Simulation summary

PtBiSb (R3, no. 146) by r2SCAN+rVV10 => near-Fermi-level density of states (DOS, window half-width ≈ 0.4 eV) 0.239 states/eV per atom
B1 aluminum arsenide, neutral As monovacancy, 54-atom supercell by r²SCAN (remark: doubtful) => near-Fermi-level density of states (DOS, window half-width ≈ 0.4 eV) 0.242 states/eV per atom
ordered W0.5Mo0.5N (Pmm2, no. 25), neutral Mo monovacancy (site 1 of 2), 32-atom supercell by r²SCAN => near-Fermi-level density of states (DOS, window half-width ≈ 0.4 eV) 0.441 states/eV per atom
ordered Hf0.2Ti0.8SSe (P3m1, no. 156) by PBEsol (remark: doubtful) => near-Fermi-level density of states (DOS, window half-width ≈ 0.4 eV) 0.259 states/eV per atom
VTiCN (R3m), neutral N vacancy, 28-atom cell by PBEsol => near-Fermi-level density of states (DOS, window half-width ≈ 0.4 eV) 0.447 states/eV per atom
Zr2AlC MAX phase (P6_3/mmc, no. 194) by PBE => near-Fermi-level density of states (DOS, window half-width ≈ 0.4 eV) 0.397 states/eV per atom
FeCo2Ni (P4/mmm, no. 123), substitutional Zn on the Ni site, 25% Zn doping by PW91 => near-Fermi-level density of states (DOS, window half-width ≈ 0.4 eV) 0.922 states/eV per atom, electron spin polarization in an energy window around E_F -49.83 %, total spin moment m_s of the cell 24.64 Bohr magnetons, maximum local spin moment 2.668 Bohr magnetons
dhcp aluminum (P6_3/mmc, no. 194), neutral single vacancy (site 2 of 2), 48-atom supercell by PBEsol (remark: doubtful) => near-Fermi-level density of states (DOS, window half-width ≈ 0.4 eV) 0.429 states/eV per atom
AuInSn2 (P-6m2), Zn substituting for Au, 25% Zn by LAK (remark: doubtful) => near-Fermi-level density of states (DOS, window half-width ≈ 0.4 eV) 0.467 states/eV per atom
Pt3CuAl8 (Cmmm) by PBEsol => near-Fermi-level density of states (DOS, window half-width ≈ 0.4 eV) 0.367 states/eV per atom
Ti2ZrNbGe2Si6 (C222, no. 21) by PBEsol => near-Fermi-level density of states (DOS, window half-width ≈ 0.4 eV) 0.293 states/eV per atom, mixing enthalpy with respect to C222 TiNbGeSi3 and C222 TiZrGeSi3 -3.283 meV atom⁻¹
tetragonal chromium monoboride, (110) facet, film 6.1 angstroms in thickness by PBEsol => near-Fermi-level density of states (DOS, window half-width ≈ 0.4 eV) 0.691 states/eV per atom
HfIr3 (Pm-3m, no. 221), substitutional Mn on the Hf site, sublattice concentration 1/8 by r²SCAN => near-Fermi-level density of states (DOS, window half-width ≈ 0.4 eV) 0.654 states/eV per atom
Be4ReGa (F-43m, no. 216), substitutional Li on the Ga site, sublattice concentration 1/8 by PBE => near-Fermi-level density of states (DOS, window half-width ≈ 0.4 eV) 0.463 states/eV per atom
CSi5 (P-6m2, no. 187), neutral Si monovacancy (site 4 of 5), 36-atom supercell by LAK => near-Fermi-level density of states (DOS, window half-width ≈ 0.4 eV) 0.166 states/eV per atom
B1 titanium carbide by AM05 => near-Fermi-level density of states (DOS, window half-width ≈ 0.4 eV) 0.156 states/eV per atom
ordered Hf0.2Zr0.4Ti0.4N (Cm, no. 8), neutral Ti monovacancy (site 1 of 2), 30-atom supercell by r²SCAN => near-Fermi-level density of states (DOS, window half-width ≈ 0.4 eV) 0.256 states/eV per atom
CaIn2 (P6_3/mmc, no. 194) by PW91 => near-Fermi-level density of states (DOS, window half-width ≈ 0.4 eV) 0.178 states/eV per atom
ZrNbN2 (Pmma, no. 51), substitutional O on the N site (next to 2 Nb and 4 Zr), 12.5% O doping by PBE => near-Fermi-level density of states (DOS, window half-width ≈ 0.4 eV) 0.362 states/eV per atom
Ag6GaSn (P-6m2, no. 187) by optB86b-vdW => near-Fermi-level density of states (DOS, window half-width ≈ 0.4 eV) 0.306 states/eV per atom
1T-PtSe2 (P-3m1), under +2.4% of biaxial strain in the (0001) plane by GFN1-xTB (tight binding) (remark: doubtful: it relaxed to a cell whose proportions differ from the given one's by over 8%) => near-Fermi-level density of states (DOS, window half-width ≈ 0.4 eV) 0.431 states/eV per atom
B2 CoGa (Pm-3m) by PBE (remark: doubtful) => near-Fermi-level density of states (DOS, window half-width ≈ 0.4 eV) 0.599 states/eV per atom
ordered Ta0.5Nb0.5C (P-6m2, no. 187), substitutional Mo on the Nb site, sublattice concentration 1/8 by PBEsol => near-Fermi-level density of states (DOS, window half-width ≈ 0.4 eV) 0.404 states/eV per atom
TiMo2Si6 (C222, no. 21), neutral Ti monovacancy, 36-atom supercell by PBE => near-Fermi-level density of states (DOS, window half-width ≈ 0.4 eV) 0.304 states/eV per atom
NaSb2 (Fd-3m), neutral Sb vacancy, 48-atom cell by r²SCAN (remark: doubtful) => near-Fermi-level density of states (DOS, window half-width ≈ 0.4 eV) 0.206 states/eV per atom
PdAu2Ag2Sb (P-4m2, no. 115) by LDA => near-Fermi-level density of states (DOS, window half-width ≈ 0.4 eV) 0.407 states/eV per atom
NbWS2Te2 (P3m1, no. 156), substitutional Ta on the Nb site, 25% Ta doping by r²SCAN (remark: doubtful: the cells may differ in a second way, such as a distortion that only some of them made, so their differences needn't come from the stated change) => near-Fermi-level density of states (DOS, window half-width ≈ 0.4 eV) 0.382 states/eV per atom
Fe (Fm-3m) by PBEsol (remark: doubtful) => near-Fermi-level density of states (DOS, window half-width ≈ 0.4 eV) 1.620 states/eV per atom, Voigt–Reuss–Hill shear modulus 196.3 GPa, Hill-averaged Young's modulus 488.8 GPa, elastic tensor component C11 478.6 GPa, elastic tensor component C12 239.1 GPa, elastic tensor component C44 273.5 GPa; vs observed: Fe (bcc, Im-3m): shear modulus 81.6 GPa, Young's modulus 211.4 GPa
Mg2SnPBr3 (P4/mmm, no. 123) by LDA => near-Fermi-level density of states (DOS, window half-width ≈ 0.4 eV) 0.128 states/eV per atom
CuZnO2 (P3m1, no. 156), substitutional F on the O site (next to 3 Cu and 1 Zn), sublattice concentration 1/18 by PBEsol (remark: doubtful: the average over energy may be far from the value at the Fermi level itself, and can even change the other way) => near-Fermi-level density of states (DOS, window half-width ≈ 0.4 eV) 0.726 states/eV per atom
Sn6Ge3PbSi2 (C2) by PBE => near-Fermi-level density of states (DOS, window half-width ≈ 0.4 eV) 0.098 states/eV per atom, mixing enthalpy with respect to P-4m2 Sn2GeSi and P-4m2 Sn2GePb 6.528 meV atom⁻¹
VSiC2 (R3m, no. 160), substitutional In on the vanadium site, sublattice concentration 1/7 by r²SCAN => near-Fermi-level density of states (DOS, window half-width ≈ 0.4 eV) 0.373 states/eV per atom